We ran DFT-LDA on the (110) surface of Ti2Cd (I4/mmm) (10.1 Å film) (remark: doubtful: it includes the strain energy of another functional's geometry) and found that its surface energy is 1.98 J/m^2.
We ran r²SCAN on the (10-10) AlInO3 surface (P6_3/mmc) (8.5 Å thick film) and found that its ionization energy is 5.90 eV.
We ran GGA-PBE on the (11-20) surface of B2AlP2As (P3m1) (7.0 Å film) and found that its surface energy is 0.85 J/m^2.
When the (001) surface of CaBi2 (Cmcm) (11.3 Å film) is calculated with GGA-PBEsol, the WF is 3.83 eV.
We ran GGA-PBEsol on a F(i)^{0} center in SnGe3Se2Te2 (P1) (supercell of 32 atoms) and found that its largest host-atom relaxation distance is 1.554 Å.
We ran HSE on a Sb(S) center (site 4 of 4) in ZrSnS4 (P3m1) (1 out of 16) and found that its largest atomic spin magnetic moment is 0.297 Bohr magnetons.
We ran GGA-PBE on As substituting for Si (next to 6 Li, 1 Si and 3 Zn) in Li2ZnSi3 (Cm) (1 in 12) and found that its energy of substitution is -0.49 eV.
We ran GGA-PBEsol on Co2Cu (P-3m1) (remark: doubtful) and found that its density of states within about 0.2 eV of the Fermi energy is 0.753 states/eV per atom.